Computed values

NbNi2Rh [Pmmn] by DFT-r2SCAN → density ρ 10.09 g/cm³, E_compound − E_competing phases 4 meV/atom, cohesion energy 5.67 eV per atom, N(EF) 0.36 per eV per atom
Mg2SnVO6 [P1] by r2SCAN+U → density ρ 4.89 g/cm³, E_compound − E_competing phases 42 meV/atom
ZrTiGa [P6_3/mmc] by DFT-PBE → density ρ 6.29 g/cm³, E_compound − E_competing phases 82 meV/atom, cohesion energy 5.08 eV per atom, N(EF) 1.22 per eV per atom
Ba2AgSbO6 [Fm-3m] by DFT-r2SCAN → density ρ 6.99 g/cm³, cohesion energy 4.53 eV per atom, N(EF) 0.207 per eV per atom
Ca2CrOsO6 [R-3] by DFT-r2SCAN → density ρ 6.22 g/cm³, E_compound − E_competing phases 19 meV/atom, cohesion energy 5.70 eV per atom
K3Au5In [Imma] by DFT-r2SCAN → density ρ 8.65 g/cm³, E_compound − E_competing phases -21 meV/atom, cohesion energy 2.83 eV per atom, N(EF) 0.28 per eV per atom
PaNSe [R-3m] by r2SCAN+rVV10 → density ρ 8.64 g/cm³, E_compound − E_competing phases 139 meV/atom, cohesion energy 6.71 eV per atom
ScNiBC [P4/nmm] by r2SCAN+rVV10 → density ρ 4.98 g/cm³, E_compound − E_competing phases -57 meV/atom, cohesion energy 6.43 eV per atom, N(EF) 0.18 per eV per atom
YbZrO3 [R-3] by DFT-r2SCAN → density ρ 7.60 g/cm³, E_compound − E_competing phases 34 meV/atom, cohesion energy 6.79 eV per atom
KYCu2P2 [P6_3/mmc] by DFT-HSE06 → density ρ 4.31 g/cm³
NaScIn2F6 [Fm-3m] by DFT-PBE → density ρ 4.10 g/cm³, E_compound − E_competing phases 26 meV/atom, cohesion energy 4.47 eV per atom
NbReO6 [P1] by r2SCAN+U → density ρ 5.58 g/cm³, E_compound − E_competing phases 7 meV/atom
ThAl3 [I4/mmm] by DFT-r2SCAN → density ρ 5.89 g/cm³, cohesion energy 4.33 eV per atom, N(EF) 0.539 per eV per atom; vs observed: ThAl3 (P63/mmc): density 6.141 g/cm³ (X-ray density)
pyrite-type CuS2 by r2SCAN+rVV10 → density ρ 4.44 g/cm³, E_compound − E_competing phases -20 meV/atom, cohesion energy 3.64 eV per atom, N(EF) 0.48 per eV per atom; vs observed: density 4.24 g/cm³ (pyrite type)
TaMn2B4 [Immm] by DFT-PBE → density ρ 8.99 g/cm³, E_compound − E_competing phases -26 meV/atom, cohesion energy 6.43 eV per atom, N(EF) 0.36 per eV per atom
YbLu2F8 [Cm] by DFT-r2SCAN → density ρ 8.20 g/cm³, E_compound − E_competing phases 27 meV/atom, cohesion energy 5.88 eV per atom